Simulation summary

According to PBEsol ΔSCF on r2SCAN+rVV10 geometries, a surface Co atom (bonded to 9 Co, and to 2 C of the adsorbate; 0.1 Å above the adsorbate-free surface's top heavy atom; one of 2 alike) beside intact adsorbed Pt(MeCp)Me3 on Co(0001) (clean surface) (coverage 1.19 per nm²) (remark: its lab check passed, but had no case like this; its calibration, in a metal, may not carry over; at best metastable, as a reacted form is lower; about the mean of a spin-split line) has a core-level Co 2p3/2 binding energy (from the Fermi level, calibrated to one measured line) of 778.19 eV.
At the PBEsol ΔSCF on r2SCAN+rVV10 geometries level, a surface Co atom (bonded to 7 Si, and to Nb of the adsorbate; 0.6 Å below the adsorbate-free surface's top heavy atom; one of 3 alike) beside reacted NbCl5 (split into Cl3Nb (on Co and Si) and 2 × Cl (on Si)) on clean CoSi2(111) with the surface stacking sequence Si/Co/Si (coverage 0.91 per nm²) (remark: its lab check passed, but had no case like this; its calibration, in a metal, may not carry over; other products may be lower) shows a core-level Co 2p3/2 binding energy (from the Fermi level, calibrated to one measured line) of 778.44 eV.
According to RPBE ΔSCF on r2SCAN+rVV10 geometries, a Co atom (bonded to H, 4 C and Co, and to Rh of the surface) of intact adsorbed dicobalt hexacarbonyl tert-butylacetylene on Rh(111) (clean surface) (coverage 1.01 per nm²) (remark: its lab check passed, but had no case like this; partly dissociated, with a bond stretched by over 18%; its calibration, in a metal, may not carry over; at best metastable, as a reacted form is lower; less sure for a transition metal in a compound) has a core-level Co 2p3/2 binding energy (from the Fermi level, calibrated to one measured line) of 778.87 eV.